single N-for-O substitution in an amorphous InGaZnO4 model obtained by cooling at 270 K ps⁻¹, charge -1, as a nitride ion, with N bonded to Ga at 1.88 Å, Ga at 1.96 Å, In at 2.09 Å, In at 2.21 Å; r2SCAN (remark: a learned potential made the glass); largest harmonic vibrational wavenumber with only the defect atoms free to move 801 cm^-1; Bader partial charge on that nitrogen -1.56 e
a-SiO2 with an OH site density of 4.1 sites/nm², reaction [C5H9O2]* + MoO2Cl2 → Cl* + [C5H9O2]MoO2Cl at a full inhibitor layer of pivalic acid (bound by tBuCOOH + OH* → C5H9O2* + H2O; 2.8 per nm²), 10 Pa gas pressure, 1.45 nm² cell; transition-state theory on rev-vdW-DF2//r2SCAN+rVV10 (remark: not checked against measurements; one patch of a glass that a learned potential made; the slab has a lower form; with estimated vibrations); log10 of the forward rate constant from the adsorbed state (s⁻¹) at 400 °C 0.0